Computed values

Q: What does DFT-HSE06 give for Ti5O8(SO4)2 (I222)?
A: The theoretical direct band gap is 5.00 eV, the density is 2.34 g/cm³ and the energy relative to competing phases is 52 meV/atom.

Task: estimate the DFT-PBE result for BaMgAu (Pnma).
Answer: ΔE_f -0.56 eV atom⁻¹

Task: estimate the r²SCAN+U result for Li3V2O5 (P21/m).
Answer: theoretical direct band gap 1.04 eV

Q: What does DFT-r2SCAN give for Hg2SnSe4 (I-4)?
A: The density is 6.83 g/cm³, the energy relative to competing phases is 1 meV/atom and the energy of cohesion is 2.37 eV atom⁻¹.
In experiments on it, the density is 7.03 g/cm³ (thiogallate (defect chalcopyrite)).

Task: estimate the DFT-r2SCAN result for CsGdCl4 (P-1).
Answer: ΔE_f -2.54 eV atom⁻¹

Task: estimate the the learned potential PET-MAD, at its own relaxed structure and not DFT's result for Tl6GeAsO8 (P3).
Answer: relaxed volume (MLIP only) 20.25 Å³/atom, formation energy from geometry optimization with a machine learning interatomic potential alone -1.146 eV atom⁻¹ and ML-predicted energy above hull at the ML-relaxed geometry 49 meV/atom

Task: estimate the DFT-r2SCAN result for MnPdGe (Pnma).
Answer: density 8.43 g/cm³, energy relative to competing phases 22 meV/atom, energy of cohesion 4.12 eV atom⁻¹ and density of states at the Fermi level 0.41 per eV per atom

Q: What does DFT-r2SCAN give for Na5BiO4 (Cm)?
A: The theoretical energy gap is 1.07 eV.

Task: estimate the PBEsol+DMFT at 600 K, paramagnetic result for MgCdFe4O8 (F-43m).
Answer: largest equal-time local moment along one axis in DMFT 4.75 μB, largest PM-state long-lived site magnetic moment along one axis calculated with DMFT 4.7 μB and DMFT band gap in the paramagnetic phase 4.1 eV

Task: estimate the DFT-PBE result for Ta(BO3)(TeO3) (P3).
Answer: net magnetization 0.00 Bohr magnetons per atom

Task: estimate the DFT-HSE06 result for HgP2N4 (I-4).
Answer: theoretical energy gap 3.62 eV

Task: estimate the DFT-r2SCAN result for MnCrSe2Br (Pnma).
Answer: density 5.05 g/cm³, energy relative to competing phases 44 meV/atom and energy of cohesion 3.58 eV atom⁻¹

Task: estimate the r²SCAN linear response result for Heusler TiMnCo2 (transition: Curie).
Answer: θ_CW (linear response) 1031 K and spin-wave bandwidth (linear response) 1084 meV

Q: What does G0W0 from r²SCAN give for MgIn2Se4 (I-4)?
A: The minimum direct band gap E_g (G0W0 on r2SCAN) is 2.76 eV and the smallest vertical gap minus band gap by single-shot GW on r2SCAN orbitals is 0.00 eV.

Q: What does DFT-r2SCAN give for NbMnCo (Cmcm)?
A: The ΔE_f is -0.08 eV atom⁻¹.

Q: What does r²SCAN+rVV10 give for Rb4Cu4Br7Cl4 (P4/mmm) (spin-restricted)?
A: The average volume per atom is 26.6 Å³/atom.

Q: What does DFT-HSE06 give for HgAu2S2 (C2/m)?
A: The theoretical direct band gap is 2.41 eV.

Q: What does G0W0 from r²SCAN give for BaB2O4 (P212121) (start: r²SCAN)?
A: The minimum direct band gap E_g (G0W0 on r2SCAN) is 7.88 eV and the smallest vertical gap minus band gap by single-shot GW on r2SCAN orbitals is 0.02 eV.

Task: estimate the DFT-r2SCAN result for Na2Sn2Sb (P-1).
Answer: density 4.11 g/cm³, energy of cohesion 2.40 eV atom⁻¹ and density of states at the Fermi level 0.11 per eV per atom

Task: estimate the DFT-r2SCAN result for Mn4CoIrGa2 (Pmn21).
Answer: average volume per atom 13.6 Å³/atom

Task: estimate the r²SCAN with spin-orbit coupling, self-consistent result for ThMnSi (Pnma).
Answer: MAE per unit volume K in r2SCAN with self-consistent spin-orbit coupling 1.30 MJ/m³ and E_MCA per magnetic atom (self-consistent r2SCAN+SOC) 0.500 meV

Q: What does DFT-r2SCAN give for La6ZnC3 (R-3)?
A: The average volume per atom is 27.7 Å³/atom.

Q: What does r²SCAN+rVV10 give for K2ZnBr4 (P21)?
A: The net magnetization is 0.00 Bohr magnetons per atom.

Task: estimate the r²SCAN+rVV10 result for CuMnF4 (I4/mcm).
Answer: ΔE_f -2.40 eV atom⁻¹